Simulation summary

* C40 TaGe2(0001), 6.7-Å-thick slab: AM05 density of states within about 0.2 eV of the Fermi level 0.938 states/eV per atom
* B33 ZrNi (Cmcm), (001) surface, 8.1 Å film: PBE density of states within about 0.2 eV of the Fermi level 0.970 states/eV per atom
* monoclinic ordered PtGe0.5Si0.5(010) (P2_1/m, #11), 3.6-Å-thick slab: revPBE density of states within about 0.2 eV of the Fermi level 0.622 states/eV per atom
* B20 NiSi (P2_13, #198): r2SCAN+rVV10 density of states within about 0.2 eV of the Fermi level 0.312 states/eV per atom
* awaruite (Ni3Fe), (111)-oriented surface, 4.0-Å-thick slab: PBEsol density of states within about 0.2 eV of the Fermi level 1.176 states/eV per atom, spin polarisation near the Fermi level -67.99 %, largest spin moment on one atom 2.875 μB
* NiFe (R-3m), (10-10) surface, 5.1 Å film: LDA density of states within about 0.2 eV of the Fermi level 1.148 states/eV per atom, spin polarisation near the Fermi level -69.18 %, largest spin moment on one atom 2.993 μB
* HfZrSe2Te2 (Pm), sheet, 1 layer: PBE+D3(BJ) (remark: doubtful: the k-mesh, or the interpolation on it, may be too coarse) density of states within about 0.2 eV of the Fermi level 0.201 states/eV per atom
* RuAl, film with its surfaces parallel to the (110) planes, ≈11 Å thick, Al → Si substitution at the outermost Al sites: r2SCAN+SOC density of states within about 0.2 eV of the Fermi level 0.700 states/eV per atom
* trigonal Fe3Co3NiPd2(10-10) (P31m, #157), 11.5-Å-thick slab: PBEsol (remark: doubtful) density of states within about 0.2 eV of the Fermi level 1.151 states/eV per atom, largest spin moment on one atom 2.877 μB
* TiNbCu2 (P2/m): LDA density of states within about 0.2 eV of the Fermi level 0.822 states/eV per atom
* tetragonal Mn2As (P4/nmm, #129): PBEsol density of states within about 0.2 eV of the Fermi level 0.622 states/eV per atom, spin polarisation near the Fermi level -27.34 %, largest spin moment on one atom 2.822 μB [observed: ordered moment = 3.5 μB (tetragonal, for Mn, 290 K, Mn II site)]
* trigonal Au2Cu(0001) (P-3m1, #164), 19.9-Å-thick slab: PBE density of states within about 0.2 eV of the Fermi level 0.292 states/eV per atom
* cubic AgPdAl2 (Fm-3m, #225): r2SCAN density of states within about 0.2 eV of the Fermi level 0.197 states/eV per atom, mean Fermi velocity 13.17 10⁵ m/s
* monoclinic VSnSe4 (P2/m, #10), freestanding sheet, 1 ML: vdW-DF-cx density of states within about 0.2 eV of the Fermi level 0.515 states/eV per atom, spin polarisation near the Fermi level 63.86 %, largest spin moment on one atom 1.107 μB
* tetragonal MgTiCu2(110) (P4/mmm, #123), 4.4-Å-thick slab: PBE density of states within about 0.2 eV of the Fermi level 0.811 states/eV per atom, largest spin moment on one atom 0.001 μB
* hexagonal diamond Sn (P63/mmc): PBE+D3 (remark: doubtful) density of states within about 0.2 eV of the Fermi level 0.044 states/eV per atom